Calculated properties

A neutral vacancy on the Te sublattice (site 2 of 4) in Ge3Sb2Se2Te4 (Cm) (33-atom cell, from the pure elements) was studied in r²SCAN+rVV10, where its formation enthalpy equals 1.49 eV.
Within HSE06, a neutral Ni vacancy in LaNi2Al3 (P6/mmm) (54-atom cell, from the pure elements) (remark: doubtful: it includes the strain energy of another functional's geometry) is found to have a formation enthalpy of 1.38 eV.